Computed values

PET-OMAD-S (machine-learned potential) run on W2TiMoTe8 (space group P1), neutral tellurium-on-tungsten antisite defect, vs. pure elements, 24 atoms/cell (remark: doubtful: it includes the strain energy of another functional's geometry) finished: defect formation energy = 2.06 eV
rVV10 run on Sn2Pt3S3Se7 (space group P3m1), neutral platinum vacancy (site 1 of 3), vs. pure elements, 45 atoms/cell finished: defect formation energy = 3.30 eV
r²SCAN+SOC run on Ni2Zr3Ge4 (space group C2/m), neutral germanium vacancy (3-fold site), vs. pure elements, 27 atoms/cell (remark: doubtful: it includes the strain energy of another functional's geometry) finished: defect formation energy = 2.63 eV
vdW-DF3-opt2 run on Sr4GeTeI2 (space group P2/m), neutral tellurium-on-strontium antisite defect (next to 2 Ge, 3 I and 1 Te), vs. pure elements, 32 atoms/cell (remark: doubtful: it includes the strain energy of another functional's geometry) finished: defect formation energy = 0.65 eV
HSE06 run on Nb5Pd2 (space group I4/mmm), neutral hydrogen interstitial, 35-atom cell, Nb-rich growth conditions (remark: doubtful: it includes the strain energy of another functional's geometry) finished: defect formation energy = -0.53 eV
MACE-MPA-0 (machine-learned potential) run on Zr2Ti2VN5 (space group I4mm), neutral N vacancy (next to 2 Ti and 4 Zr), 50-atom cell, from the pure elements finished: defect formation energy = 2.65 eV
PBEsol run on alpha-cristobalite GeO2 (space group P41212), neutral O interstitial, 24-atom cell, O-rich finished: defect formation energy = 1.65 eV
HSE06 run on SrLa3Al8 (space group Cm), neutral lanthanum self-interstitial, vs. pure elements, 36 atoms/cell (remark: doubtful: it includes the strain energy of another functional's geometry) finished: defect formation energy = 5.27 eV
HSE06 run on K2HSBr (space group P21/m), neutral neon interstitial, vs. pure elements, 40 atoms/cell finished: defect formation energy = 0.45 eV
PBEsol run on CoIn6 (space group P4/mmm), neutral indium vacancy (site 2 of 3), 28-atom cell, In-rich growth conditions finished: defect formation energy = 0.32 eV
SevenNet-l3i5+D3(BJ) (machine-learned potential) run on KLuO2 (space group R-3m), neutral oxygen vacancy, vs. pure elements, 28 atoms/cell finished: defect formation energy = 7.65 eV
r2SCAN run on Cd3ZnSn2O8 (space group Pm), neutral Zn-on-Sn antisite (site 2 of 2), 28-atom cell, from the pure elements finished: defect formation energy = 4.58 eV